DFT results

AgCuIn4 [I422]; DFT (PBE); bulk modulus 55 GPa